DFT results

According to DFT (r2SCAN), Ag2ZnGeS4 [Pmn21] has a maximum thickness-extensional electromechanical coupling k_t² of 1.0 %, a maximum longitudinal piezoelectric coefficient d33 of 6.3 pC/N, a largest e33 over all crystal orientations of 0.31 C/m², a largest thin-film transverse piezoelectric coefficient e31,f of 0.38 C/m², a piezoelectric voltage coefficient g33 along the direction of its maximum of 79.3 mV m/N and a maximum energy harvesting figure of merit e31,f²/ε of 1.9 GPa.
At the DFT (r2SCAN) level, Bi24O33(PO4)2 [P222] shows a maximum thickness-extensional electromechanical coupling k_t² of 0.5 %, a maximum longitudinal piezoelectric coefficient d33 of 9.2 pC/N, a largest e33 over all crystal orientations of 0.42 C/m², a largest thin-film transverse piezoelectric coefficient e31,f of 1.04 C/m², a piezoelectric voltage coefficient g33 along the direction of its maximum of 22.4 mV m/N and a maximum energy harvesting figure of merit e31,f²/ε of 2.2 GPa.